Relaxed structures from a DFT study of HfCp(NMe2)3 adsorbed on bare C54-TiSi2(001)

They can include metastable forms and reference structures, such as a clean host or a free molecule. Learned potentials proposed many of the starting structures, and made any amorphous part.

A slab (11 C, 23 H, 1 Hf, 3 N, 64 Si and 32 Ti atoms), relaxed in optB88-vdW with the first 48 atoms held:
134
Lattice="12.6778 0 0 -1.7814 12.6219 0 0 0 30.312" pbc="T T F"
Si 5.014 0.257 5.052
Ti 2.265 0.789 5.052
Si 12.195 1.321 5.052
Si 9.545 1.835 5.052
Ti 6.797 2.366 5.052
Si 4.05 2.899 5.052
Si 1.398 3.412 5.052
Ti 11.329 3.945 5.052
Si 8.581 4.476 5.052
Si 5.93 4.99 5.052
Ti 3.183 5.522 5.052
Si 0.434 6.054 5.052
Si 10.462 6.568 5.052
Ti 7.714 7.1 5.052
Si 4.966 7.632 5.052
Si 2.316 8.146 5.052
Ti -0.433 8.677 5.052
Si 9.498 9.21 5.052
Si 6.847 9.723 5.052
Ti 4.099 10.256 5.052
Si 1.351 10.787 5.052
Si -1.299 11.3 5.052
Ti 8.631 11.833 5.052
Si 5.883 12.365 5.052
Ti 0 0 7.201
Si 9.93 0.532 7.201
Si 7.279 1.046 7.201
Ti 4.532 1.578 7.201
Si 1.783 2.11 7.201
Si 11.811 2.623 7.201
Ti 9.063 3.156 7.201
Si 6.315 3.688 7.201
Si 3.665 4.201 7.201
Ti 0.916 4.733 7.201
Si 10.847 5.265 7.201
Si 8.196 5.779 7.201
Ti 5.448 6.311 7.201
Si 2.701 6.843 7.201
Si 0.049 7.357 7.201
Ti 9.98 7.889 7.201
Si 7.231 8.421 7.201
Si 4.581 8.934 7.201
Ti 1.834 9.466 7.201
Si -0.914 9.999 7.201
Si 9.113 10.512 7.201
Ti 6.364 11.045 7.201
Si 3.617 11.576 7.201
Si 0.966 12.089 7.201
Si 3.753 0.447 9.335
Si 0.812 1.079 9.321
Si 8.103 2.144 9.313
Si 9.98 4.172 9.34
Si 9.082 6.841 9.329
Si 6.368 7.332 9.336
Ti 3.645 7.893 9.348
Si 5.441 10.002 9.296
Si 7.324 12.094 9.302
Ti 6.372 0.006 9.39
Ti 10.872 1.562 9.39
Si 5.414 2.629 9.41
Si -0.011 3.729 9.353
Ti 7.242 4.748 9.382
Si 4.476 5.281 9.354
Si 1.843 5.804 9.371
Ti 11.756 6.335 9.363
Si 10.876 9.005 9.433
Ti 8.137 9.467 9.389
Si 2.758 10.47 9.441
Ti 0.028 11.05 9.417
Ti 2.704 3.156 9.457
Si 0.873 8.463 9.461
Si 9.996 11.488 9.462
Si 2.235 0.575 11.182
Ti 8.532 0.811 11.377
Ti 9.506 5.474 11.436
Si 4.222 6.586 11.437
Ti 6.019 8.721 11.396
Si 5.169 11.149 11.384
Si 7.676 11.07 11.429
Si 11.687 0.122 11.514
Si 5.736 1.448 11.541
Ti 0.39 2.401 11.484
Si 10.236 2.942 11.469
Si 7.686 3.281 11.472
Ti 5.035 4.035 11.515
Si 1.997 4.652 11.527
Si -0.54 4.886 11.462
Si 6.786 6.18 11.537
Si 11.232 7.703 11.489
Si 8.636 7.906 11.457
Si 3.348 9.102 11.62
Ti 1.415 7.143 11.669
Si 0.401 9.805 11.659
Ti 2.537 11.736 11.719
Si 2.978 2.647 12.226
Ti 9.968 10.053 12.164
N 1.691 7.189 13.84
N 2.806 11.454 13.842
Hf 1.772 9.443 13.862
H -0.431 6.965 14.018
H 3.794 6.976 14.134
H 4.792 10.744 14.083
H 2.88 5.455 14.234
H 7.517 10.104 14.237
C 8.602 10.119 14.225
C 9.415 11.28 14.229
H 9.06 12.303 14.211
H 0.901 12.371 14.16
H 9.138 7.948 14.335
C 9.453 8.982 14.271
C 10.791 9.451 14.293
C 10.768 10.872 14.257
H -1.056 11.538 14.251
H 4.617 12.509 14.265
H 4.06 0.835 14.397
H -1.007 8.83 14.388
H 0.503 5.54 14.489
C 2.852 6.531 14.477
C 0.49 6.643 14.52
C 4.138 11.533 14.47
C 1.928 12.422 14.547
H 2.796 6.626 15.573
H 0.45 6.965 15.575
H 4.059 11.42 15.565
H 1.903 12.21 15.628
H 3.427 8.928 15.898
N 1.401 9.574 15.903
H -0.516 10.345 16.331
C 2.618 9.189 16.607
C 0.382 9.996 16.846
H 3.003 10.01 17.24
H 2.469 8.309 17.259
H 0.085 9.169 17.518
H 0.748 10.816 17.493

A slab (64 Si and 32 Ti atoms), relaxed in r2SCAN+rVV10 with the first 48 atoms held:
96
Lattice="12.5473 0 0 -1.763 12.492 0 0 0 23" pbc="T T F"
Si 4.962 0.254 5
Ti 2.242 0.781 5
Si 12.07 1.307 5
Si 9.447 1.816 5
Ti 6.727 2.342 5
Si 4.008 2.869 5
Si 1.384 3.377 5
Ti 11.212 3.904 5
Si 8.493 4.43 5
Si 5.869 4.939 5
Ti 3.15 5.465 5
Si 0.43 5.992 5
Si 10.354 6.5 5
Ti 7.635 7.027 5
Si 4.915 7.553 5
Si 2.292 8.062 5
Ti -0.428 8.588 5
Si 9.4 9.115 5
Si 6.776 9.623 5
Ti 4.057 10.15 5
Si 1.337 10.676 5
Si -1.286 11.184 5
Ti 8.542 11.711 5
Si 5.822 12.238 5
Ti 0 0 7.127
Si 9.828 0.527 7.127
Si 7.204 1.035 7.127
Ti 4.485 1.562 7.127
Si 1.765 2.088 7.127
Si 11.689 2.596 7.127
Ti 8.97 3.123 7.127
Si 6.25 3.65 7.127
Si 3.627 4.158 7.127
Ti 0.907 4.684 7.127
Si 10.735 5.211 7.127
Si 8.112 5.719 7.127
Ti 5.392 6.246 7.127
Si 2.673 6.773 7.127
Si 0.049 7.281 7.127
Ti 9.877 7.808 7.127
Si 7.157 8.334 7.127
Si 4.534 8.842 7.127
Ti 1.815 9.369 7.127
Si -0.905 9.896 7.127
Si 9.019 10.404 7.127
Ti 6.299 10.931 7.127
Si 3.58 11.457 7.127
Si 0.956 11.965 7.127
Si 3.681 0.451 9.229
Si 0.817 1.094 9.246
Si 8.043 2.086 9.24
Si 1.845 5.711 9.25
Ti 11.645 6.252 9.228
Ti 6.281 0.002 9.253
Ti 10.762 1.568 9.347
Si -0.041 3.719 9.302
Si 9.869 4.19 9.256
Ti 7.144 4.714 9.346
Si 4.438 5.232 9.312
Si 8.911 6.801 9.273
Si 6.297 7.341 9.269
Ti 3.607 7.802 9.251
Si 0.871 8.345 9.256
Si 10.809 8.811 9.287
Ti 8.1 9.374 9.276
Si 5.369 9.944 9.272
Si 2.762 10.35 9.262
Ti 0.026 10.934 9.331
Si 9.889 11.435 9.303
Si 7.24 11.945 9.251
Si 5.418 2.546 9.358
Ti 2.702 3.1 9.388
Si 2.223 0.632 11.098
Ti 8.675 0.812 11.349
Si 11.496 0.084 11.413
Ti 0.363 2.41 11.432
Si 10.211 3.07 11.373
Si 7.675 3.171 11.36
Ti 5.042 3.952 11.418
Si 1.987 4.601 11.414
Ti 9.308 5.476 11.389
Si 6.593 6.266 11.413
Ti 1.292 7.027 11.384
Si 11.17 7.437 11.411
Si 8.548 8.025 11.412
Ti 5.773 8.716 11.389
Si 3.049 9.005 11.416
Si 0.533 9.515 11.36
Ti 10.282 10.029 11.424
Si 7.643 10.786 11.356
Ti 2.463 11.601 11.397
Si 5.934 1.214 11.534
Si -0.554 5.048 11.457
Si 4.012 6.528 11.453
Si 5.149 11.395 11.46
Si 2.951 2.638 12.155

A slab (64 Si and 32 Ti atoms), relaxed in vdW-DF2 with the first 48 atoms held:
96
Lattice="12.8861 0 0 -1.8106 12.8293 0 0 0 30.81" pbc="T T F"
Si 5.096 0.261 5.135
Ti 2.303 0.802 5.135
Si 12.396 1.342 5.135
Si 9.702 1.865 5.135
Ti 6.909 2.405 5.135
Si 4.116 2.946 5.135
Si 1.421 3.468 5.135
Ti 11.515 4.009 5.135
Si 8.722 4.55 5.135
Si 6.028 5.072 5.135
Ti 3.235 5.613 5.135
Si 0.442 6.154 5.135
Si 10.634 6.676 5.135
Ti 7.841 7.217 5.135
Si 5.048 7.757 5.135
Si 2.354 8.28 5.135
Ti -0.44 8.82 5.135
Si 9.654 9.361 5.135
Si 6.959 9.883 5.135
Ti 4.166 10.424 5.135
Si 1.373 10.964 5.135
Si -1.321 11.486 5.135
Ti 8.773 12.027 5.135
Si 5.979 12.568 5.135
Ti 0 0 7.319
Si 10.093 0.541 7.319
Si 7.399 1.063 7.319
Ti 4.606 1.604 7.319
Si 1.813 2.144 7.319
Si 12.005 2.666 7.319
Ti 9.212 3.207 7.319
Si 6.419 3.749 7.319
Si 3.725 4.27 7.319
Ti 0.931 4.811 7.319
Si 11.025 5.352 7.319
Si 8.331 5.873 7.319
Ti 5.538 6.415 7.319
Si 2.745 6.956 7.319
Si 0.05 7.478 7.319
Ti 10.144 8.019 7.319
Si 7.35 8.559 7.319
Si 4.656 9.081 7.319
Ti 1.864 9.622 7.319
Si -0.929 10.163 7.319
Si 9.262 10.685 7.319
Ti 6.469 11.226 7.319
Si 3.677 11.766 7.319
Si 0.982 12.288 7.319
Si 1.888 5.83 9.4
Si 9.177 6.928 9.442
Si 3.653 0.616 9.547
Si 0.975 1.002 9.487
Si 8.338 2.144 9.501
Si 5.408 2.725 9.478
Ti 2.735 3.207 9.532
Si -0.039 3.786 9.485
Si 10.126 4.263 9.545
Ti 7.37 4.788 9.496
Si 4.557 5.45 9.497
Si 6.557 7.421 9.547
Si 1.009 8.455 9.467
Si 11.083 9.09 9.454
Si 10.141 11.811 9.478
Si 7.409 12.238 9.491
Ti 6.445 0.019 9.63
Ti 11.036 1.617 9.558
Ti -0.88 6.434 9.58
Ti 3.677 8.081 9.55
Ti 8.364 9.575 9.591
Si 5.499 10.2 9.583
Si 2.891 10.697 9.557
Ti 0.064 11.133 9.638
Si 6.861 2.582 11.397
Ti 8.844 0.807 11.629
Ti 0.255 2.321 11.554
Ti 4.75 4.129 11.593
Ti 9.371 5.58 11.597
Ti 1.716 6.952 11.582
Si 10.291 7.89 11.562
Si -0.163 8.864 11.598
Ti 10.615 10.466 11.596
Si 11.641 0.105 11.659
Si -0.361 4.878 11.658
Si 6.733 6.092 11.707
Ti 6.209 8.771 11.661
Si 2.312 9.548 11.691
Si 7.954 11.186 11.689
Ti 2.338 12.156 11.667
Si -0.499 12.716 11.668
Si 10.414 3.199 11.771
Si 4.421 6.793 11.757
Si 3.014 1.834 11.91
Si 5.374 11.244 11.872
Si 2.12 4.017 12.15
Si 6.33 0.465 12.537
Si 8.58 9.152 12.725

A slab (64 Si and 32 Ti atoms), relaxed in optB88-vdW with the first 48 atoms held:
96
Lattice="12.6778 0 0 -1.7814 12.6219 0 0 0 30.312" pbc="T T F"
Si 5.014 0.257 5.052
Ti 2.265 0.789 5.052
Si 12.195 1.321 5.052
Si 9.545 1.835 5.052
Ti 6.797 2.366 5.052
Si 4.05 2.899 5.052
Si 1.398 3.412 5.052
Ti 11.329 3.945 5.052
Si 8.581 4.476 5.052
Si 5.93 4.99 5.052
Ti 3.183 5.522 5.052
Si 0.434 6.054 5.052
Si 10.462 6.568 5.052
Ti 7.714 7.1 5.052
Si 4.966 7.632 5.052
Si 2.316 8.146 5.052
Ti -0.433 8.677 5.052
Si 9.498 9.21 5.052
Si 6.847 9.723 5.052
Ti 4.099 10.256 5.052
Si 1.351 10.787 5.052
Si -1.299 11.3 5.052
Ti 8.631 11.833 5.052
Si 5.883 12.365 5.052
Ti 0 0 7.201
Si 9.93 0.532 7.201
Si 7.279 1.046 7.201
Ti 4.532 1.578 7.201
Si 1.783 2.11 7.201
Si 11.811 2.623 7.201
Ti 9.063 3.156 7.201
Si 6.315 3.688 7.201
Si 3.665 4.201 7.201
Ti 0.916 4.733 7.201
Si 10.847 5.265 7.201
Si 8.196 5.779 7.201
Ti 5.448 6.311 7.201
Si 2.701 6.843 7.201
Si 0.049 7.357 7.201
Ti 9.98 7.889 7.201
Si 7.231 8.421 7.201
Si 4.581 8.934 7.201
Ti 1.834 9.466 7.201
Si -0.914 9.999 7.201
Si 9.113 10.512 7.201
Ti 6.364 11.045 7.201
Si 3.617 11.576 7.201
Si 0.966 12.089 7.201
Si 0.925 1.07 9.343
Si 8.145 2.086 9.333
Ti 2.739 3.145 9.32
Si 9.014 6.836 9.334
Si 10.957 8.942 9.346
Si 7.296 12.05 9.338
Ti 4.552 12.619 9.322
Si 3.589 0.582 9.374
Ti 10.869 1.588 9.426
Si 5.477 2.563 9.391
Si -0.043 3.746 9.363
Si 9.996 4.22 9.351
Ti 7.261 4.718 9.407
Si 4.551 5.225 9.354
Si 1.863 5.715 9.364
Ti 11.78 6.328 9.402
Si 6.368 7.38 9.392
Si 0.891 8.39 9.392
Ti 8.192 9.447 9.44
Si 5.423 10.046 9.379
Si 2.75 10.554 9.354
Ti 0.027 11.043 9.444
Si 9.969 11.587 9.355
Ti 3.623 7.894 9.45
Ti 8.662 0.77 11.441
Si 10.406 7.721 11.406
Si 11.456 0.139 11.507
Ti 0.363 2.397 11.453
Si 10.286 3.085 11.501
Si 7.673 3.164 11.478
Ti 5.011 3.87 11.484
Si -0.208 4.998 11.508
Ti 9.276 5.445 11.468
Si 4.249 6.355 11.507
Ti 1.602 7.066 11.473
Ti 5.804 8.721 11.491
Si 2.993 9.457 11.518
Ti 10.484 10.295 11.48
Si 7.725 10.963 11.544
Ti 2.241 11.917 11.474
Si -0.442 12.594 11.489
Si 5.975 1.149 11.6
Si 3.082 1.987 11.605
Si 2.294 4.32 11.577
Si 6.725 6.243 11.558
Si 0.433 9.423 11.557
Si 4.975 11.382 11.559
Si 8.313 8.759 12.11
